Simulation summary

DFT-r2SCAN run on TaNbW₂C₂N₂ (Pmm2), superlattice period 1 + 1 finished: mean Nb–neighbor distance (6 nearest neighbors) = 2.240 Å
DFT-PBEsol run on NbVO₄ (Cmmm), superlattice period 1 + 1 finished: mean Nb–neighbor distance (6 nearest neighbors) = 2.001 Å